Calculations on polar orthorhombic (Pca21) Hf0.5Zr0.5O2 with Ba on 3.12% of the cation sites and compensating vacancies on 1.56% of the O sites (clamped to the polar phase's (111) plane at -3% biaxial strain, in its own lowest orientation, one quasi-random Zr16Hf15BaO63 cell) with r²SCAN+rVV10 yield a mean net Bader charge of Ba of 1.52 e, a mean net Bader charge of Hf of 2.71 e, a mean net Bader charge of Zr of 2.68 e and a mean net Bader charge of O of -1.35 e.